Simulation summary

r²SCAN predicts that Ru (space group #225) (compression ∥ [111], all other σij = 0) has a Young's modulus E in the linear elastic regime of 610 GPa.
ωB97M-V/C-PCM//B3LYP-D4 gives H2O-mediated scission of the Si-N bond in SiF₂-NH of the SiF₂NH(SiH₂NH)₃ ring (Si3N4 cluster model) in aqueous solution (associative pathway in pure water, 3 extra explicit H2O) (remark: this method missed its lab check; ωB97M-V's Si-N barriers are far below those from measured etch rates) a ΔG‡(25 °C, largest rise from reactants or any earlier minimum) of 45.7 kJ mol⁻¹ and a lg(k/s⁻¹) per bond from Eyring theory in pure H2O at 25 °C of 4.8.
r2SCAN+rVV10//rev-vdW-DF2 gives the reaction Co(CH2CHCH2)(CO)3(g) + 3/8 (CH3)3CNH2(g) → Co(s) + 3/8 CH3C(CH2)NH2(g) + 13/8 CH2CCH2(g) + 3/2 CO2(g) (remark: this method missed its lab check, putting depositions too far uphill) an electronic contribution to the reaction energy of 1.78 eV, a reaction free energy ΔG(T = 200 °C, pi = 1 bar for each gas) of 0.23 eV, a reaction free energy ΔG(T = 300 °C, pi = 1 bar for each gas) of -0.06 eV and a reaction free energy ΔG(T = 400 °C, pi = 1 bar for each gas) of -0.35 eV.
r2SCAN-D4//ωB97X-D3(BJ) gives the gas-phase abstraction reaction of BCl₃ with GeH₃ to give BCl₂ and GeH₃Cl a ΔHr(T = 298 K) of 80.8 kJ mol⁻¹.
RPBE on r2SCAN geometries predicts that Sb_Ta in a-Ta₅₀N₃₂O₁₈ (averaged over the different sites) (remark: not checked against measurements; a learned potential made the glass; other atoms move most in some hops; only 2 sites gave a value; sites were chosen for an easy hop of the host's atom) has a vacancy-mediated migration barrier into an adjacent Ta vacancy of 1.34 eV.
r2SCAN+rVV10 gives a gain peak (mostly the antisymmetric C-H stretch of CH3 bonded to Si) in the infrared difference spectrum (after less before, reacting groups only, field normal to the surface, 20 cm-1 line width) of the step O-H* + SiMe3(NMe2) → O-SiMe3* + HNMe2 on Si₀.₅Ge₀.₅(100) bearing OH at the Si end and H at the Ge end of each dimer, zigzagging along the dimer row (cell area 1.2 nm²) (remark: one random arrangement of the alloy; the product may have lower forms) a harmonic frequency of 3076 cm⁻¹.
rev-vdW-DF2 predicts that an untwisted (0°) bilayer of MgBr₂ atop HfSe₂ under in-plane interlayer translation from AbC AbC to AbC BcA (sites labeled bottom to top, uppercase for anions and lowercase for cations, strained to the same lattice parameter) (remark: not checked against measurements; sensitive to the choice of valence shells) has an Eb (AbC AbC) of 15.40 meV/Å², a ΔE_slide out of AbC AbC stacking of 17.77 meV per unit cell, a sliding barrier per unit area out of AbC AbC stacking of 1.445 meV/Å², a sliding barrier out of AbC BcA stacking of 6.80 meV per unit cell and a τ_max for interlayer sliding out of AbC AbC stacking of 299 MPa.
r2SCAN ΔSCF on r2SCAN+rVV10 geometries gives a C atom (in C6O5W; bonded to O and W; one of 4 alike) of reacted W(CO)6 (split into C6O5W (on Ga and N) and O (on Ga)) on bare GaN (101̄0) substrate (adsorbed at a surface density of 1.01 × 10¹⁴ per cm²) (remark: its lab check passed, but had no case like this; other products may be lower; less sure, as electrons probably drifted into a level that the hole pulls down) an EB(C 1s) (adsorbate-free surface E_vac = 0, calibrated to one experimental line) of 291.84 eV.
rev-vdW-DF2 gives the reaction Ru(chd)(CO)3* → Ru(CO)3* + chd* on Al-terminated RuAl(100) precovered with 14.9 Al per nm² (1.61 nm² cell, chd: 1,3-cyclohexadiene) (remark: the layer is metastable; DFT didn't follow the whole path) a TS Ru···C distance (bond cleavage) of 2.14 Å, a modulus of the imaginary harmonic frequency of the transition structure on a rigid slab of 29 cm⁻¹, a net Bader charge of the adsorbate at the transition state of -4.89 e and a zero-point energy contribution to the forward activation barrier of -0.07 eV.
PBEsol on HSE06 geometries gives a Si dangling bond (backed by three C) with P in place of the Si (charge +1; spin moment 1 μB; 0.9 Å into the 4H-SiC from the interface at the Si face (0001) of 4H-SiC; nearest its centre are P at 0.0 Å, C at 1.8 Å and C at 1.8 Å) in a stack of SiO₂/4H-SiC (polar faces) (remark: atoms' shifts narrowly missed their lab check; one small model of the interface) a defect-induced initial-state O 1s binding-energy shift averaged over 2 atoms 3.2 Å from the defect center (lower-valued of 2 site types at that distance) of 0.43 eV, an initial-state O 1s core-level shift (CLS) in binding energy due to the defect for a single atom at 3.2 Å from its centre (higher in value of 2 inequivalent sites there) of 0.55 eV, an initial-state contribution to the defect-induced Si 2p binding-energy shift of an atom 3.2 Å from the defect's center of 0.56 eV, an initial-state contribution to the defect-induced Si 2p binding-energy shift of an atom 3.3 Å from the defect's center of 0.63 eV and an initial-state contribution to the defect-induced C 1s binding-energy shift of an atom 3.5 Å from the defect's center of 0.47 eV.
LAK on r2SCAN geometries predicts that an O atom (bonded to 3 In; 1.89 Å from the defect) at interstitial H (charge +1; as a hydroxyl; nearest metals In at 2.5 Å, Zn at 2.5 Å, In at 2.6 Å, In at 2.8 Å and In at 3.0 Å) in amorphous In-Ga-Zn oxide (In:Ga:Zn = 4:1:1) (remark: such values missed their lab check; a learned potential made the glass) has a C_Q (e²qQ/h) of ¹⁷O of 2.87 MHz.
RPBE//rev-vdW-DF2 predicts that the reaction Si₂H₆* + Cl* → SiH₃SiH₂* + HCl* on Si-terminated tetragonal MoSi₂(112) precovered with 8.1 Cl per nm² (surface cell area 1.24 nm²) (remark: the surface itself rearranges; the layer has a lower arrangement that the search missed; the barrier may be too high, as the path starts above the reactants' lowest state; the layer rearranges into a higher form than its reference, and a lower one may exist; may include a further rebuilding of the surface) has an activation energy relative to the separately adsorbed reactants of 2.37 eV.